Formula & Symmetry & Functional & Transverse elastic wave velocity in the polycrystal [km/s] & Elastic-constant Debye temperature T$_D$ [K] \\
\hline
Pt$_2$Ni$_2$CuRu$_3$ & Fmmm & PET-OMat-S (machine-learned potential) & 2.785 & 390.5 \\
Li$_6$Br$_2$I$_3$Cl & P1 & PBEsol & 1.365 & 152.2 \\
Hf$_3$NbRu$_2$ & I$\bar{4}$m2 & PBEsol & 2.426 & 310.9 \\
gamma-TiAl & P4/mmm & r2SCAN & 4.459 & 583.5 \\
BAl4As4Sb & Imm2 & PBEsol & 3.130 & 370.2 \\
BaCaMg$_6$La$_4$ & I4/mmm & PET-OMat-S (machine-learned potential) & 2.051 & 212.0 \\
MnPt8 & I4/mmm & PBEsol & 2.073 & 282.9 \\
Cs$_4$Zn$_4$As$_3$P & Imm2 & MACE-MPA-0 (machine-learned potential) & 2.023 & 211.4 \\
TiNbSi4 & P-1 & MACE-MPA-0 (machine-learned potential) & 4.344 & 588.0 \\
Ca$_4$P$_2$IBr & P2/m & PBEsol+SOC & 2.657 & 291.0 \\
Ti$_3$MoSi$_2$ & Fmm2 & PET-MAD-S 1.6 (machine-learned potential) & 4.188 & 559.1 \\
Si$_3$GeN$_4$ & Pm & PET-OMat-S (machine-learned potential) & 5.026 & 698.9 \\
AlIn3Se4 & Pm-3m & PBEsol & 1.395 & 164.3 \\
Cd$_6$TeSe$_5$ & P31m & PET-MAD-S 1.6 (machine-learned potential) & 1.583 & 171.1 \\
BaSrSb2O4Cl2 & Amm2 & MACE-MPA-0 (machine-learned potential) & 2.204 & 265.2 \\
Cs$_2$Ag$_2$TiS$_4$ & C222 & HSE12s+SOC & 1.541 & 167.0 \\
CdZnHg$_2$SeTe$_3$ & Cm & Stillinger-Weber (force field) & 1.616 & 172.0 \\
InAl$_4$P$_5$ & I$\bar{4}$ & LDA & 3.908 & 470.5 \\
Cd$_2$PbS$_2$Te & Imm2 & HISS & 1.295 & 139.9 \\
Mg2Bi2S4IBr & Cm & PET-MAD-S 1.6 (machine-learned potential) & 2.109 & 237.6 \\
Na3TaSe2S2 & Fmm2 & PBEsol & 1.191 & 129.5 \\
MnPd2Pt & P4/mmm & HSE06 & 2.293 & 309.7 \\
AgCuGa2Te3S & Cm & PBEsol & 1.939 & 218.9 \\
IrSi$_2$ & Pnnm & PBEsol & 3.098 & 414.3 \\